Computed values

crystal & system & theory & remark & result \\
\hline
gaseous RuH2⁺ & quartet, rearranged, cation of: ruthenium dihydride & ωB97X-D3(BJ) & - & zero-point vibrational energy 0.351 eV \\
gaseous InCl2(OMe)⁻ & doublet, anion of: dichloro(methoxo)indium & ωB97X-D3(BJ) & - & zero-point vibrational energy 1.157 eV; minimum harmonic frequency ω_min 42 cm-1; highest ν_harm 3004 cm-1 \\
gaseous GeH2(NH2)2⁺ & doublet, cation of: diaminogermane & ωB97X-D3(BJ) & - & zero-point vibrational energy 1.842 eV \\
gaseous Ga(O2CH)⁺ & doublet, cation of: (formato)gallium & ωB97X-D3(BJ) & - & zero-point vibrational energy 0.642 eV; minimum harmonic frequency ω_min 347 cm-1; highest ν_harm 3155 cm-1 \\
gaseous AlBr3(PMe3) & name: tribromo(trimethylphosphine)aluminium & ωB97X-D3(BJ) & - & zero-point vibrational energy 3.251 eV \\
gaseous GeMe3(NCO)⁺ & doublet, cation of: (isocyanato)trimethylgermane & ωB97X-D3(BJ) & - & zero-point vibrational energy 3.312 eV \\
gaseous B2(OH)4⁺ & doublet, cation of: tetrahydroxydiboron & ωB97X-D3(BJ) & the ion is at best metastable & zero-point vibrational energy 1.770 eV \\
gaseous SiF3I⁺ & doublet, cation of: trifluoroiodosilane & ωB97X-D3(BJ) & - & zero-point vibrational energy 0.279 eV; minimum harmonic frequency ω_min 86 cm-1; highest ν_harm 1096 cm-1 \\
gaseous TeHBr & name: bromohydridotellurium & ωB97X-D3(BJ) & - & zero-point vibrational energy 0.195 eV \\
gaseous RuF(OH) & name: fluoro(hydroxo)ruthenium & ωB97X-D3(BJ) & - & zero-point vibrational energy 0.373 eV \\
gaseous InMe3(CO) & name: carbonyltrimethylindium & ωB97X-D3(BJ) & - & zero-point vibrational energy 3.066 eV \\
gaseous SiHFCl & name: chlorofluorosilyl radical & ωB97X-D3(BJ) & - & zero-point vibrational energy 0.333 eV \\
gaseous AlMe2(OSiMe3)⁺ & doublet, cation of: dimethyl(trimethylsiloxo)aluminium & ωB97X-D3(BJ) & - & zero-point vibrational energy 5.061 eV \\
gaseous SbH2(vinyl) & name: dihydrido(vinyl)antimony & ωB97X-D3(BJ) & - & zero-point vibrational energy 1.527 eV; minimum harmonic frequency ω_min 113 cm-1; highest ν_harm 3218 cm-1 \\
gaseous WCl5⁺ & singlet, cation of: tungsten pentachloride & ωB97X-D3(BJ) & - & zero-point vibrational energy 0.204 eV; minimum harmonic frequency ω_min 59 cm-1; highest ν_harm 474 cm-1 \\
gaseous HfCl2(OH)2⁺ & doublet, cation of: dichlorodihydroxohafnium & ωB97X-D3(BJ) & - & zero-point vibrational energy 0.773 eV; minimum harmonic frequency ω_min 79 cm-1; highest ν_harm 3930 cm-1 \\
gaseous SbMe & name: methylantimony & ωB97X-D3(BJ) & - & zero-point vibrational energy 0.965 eV; minimum harmonic frequency ω_min 539 cm-1; highest ν_harm 3161 cm-1 \\
gaseous CuF⁺ & doublet, cation of: copper monofluoride & ωB97X-D3(BJ) & - & zero-point vibrational energy 0.042 eV; ω_harm 685 cm-1 \\
gaseous MoF3 & name: molybdenum trifluoride & ωB97X-D3(BJ) & - & zero-point vibrational energy 0.158 eV \\
gaseous C(OH)2⁻ & doublet, in loosely held pieces, anion of: dihydroxocarbon & ωB97X-D3(BJ) & - & zero-point vibrational energy 0.586 eV; minimum harmonic frequency ω_min 63 cm-1; highest ν_harm 4277 cm-1 \\
gaseous TeH(NHMe) & name: hydrido(methylamido)tellurium & ωB97X-D3(BJ) & - & zero-point vibrational energy 1.671 eV; minimum harmonic frequency ω_min 207 cm-1; highest ν_harm 3599 cm-1 \\
gaseous CF3CH2CHF2 & name: 1,1,1,3,3-pentafluoropropane & ωB97X-D3(BJ) & - & zero-point vibrational energy 1.820 eV \\
gaseous AlMe(iPr)⁺ & singlet, cation of: isopropyl(methyl)aluminium & ωB97X-D3(BJ) & - & zero-point vibrational energy 3.523 eV \\
gaseous NiCl2(thf)⁻ & doublet, anion of: dichloro(tetrahydrofuran)nickel & ωB97X-D3(BJ) & - & zero-point vibrational energy 3.305 eV \\
gaseous BH3(AsH3)⁻ & doublet, in loosely held pieces, anion of: (arsine)trihydridoboron & ωB97X-D3(BJ) & - & zero-point vibrational energy 1.315 eV; minimum harmonic frequency ω_min 30 cm-1; highest ν_harm 2352 cm-1 \\
gaseous InH(NEt2)⁺ & singlet, cation of: (diethylamido)hydridoindium & ωB97X-D3(BJ) & - & zero-point vibrational energy 3.968 eV \\
gaseous SnMe(NMe2)3⁺ & doublet, cation of: tris(dimethylamido)(methyl)tin & ωB97X-D3(BJ) & - & zero-point vibrational energy 7.684 eV \\
gaseous FeCl & name: iron monochloride & ωB97X-D3(BJ) & a ground state's spin is unsure & zero-point vibrational energy 0.025 eV; ω_harm 402 cm-1 \\
gaseous IrBr4⁺ & singlet, cation of: iridium tetrabromide & ωB97X-D3(BJ) & - & zero-point vibrational energy 0.094 eV; minimum harmonic frequency ω_min 47 cm-1; highest ν_harm 319 cm-1 \\
gaseous Pd(PF3)2⁻ & doublet, anion of: bis(trifluorophosphine)palladium & ωB97X-D3(BJ) & - & zero-point vibrational energy 0.515 eV \\
gaseous Y(MeCp)2⁻ & singlet, anion of: bis(methylcyclopentadienyl)yttrium & ωB97X-D3(BJ) & - & zero-point vibrational energy 6.060 eV \\
gaseous AuMe2(PMe3)⁺ & singlet, cation of: dimethyl(trimethylphosphine)gold & ωB97X-D3(BJ) & - & zero-point vibrational energy 5.151 eV \\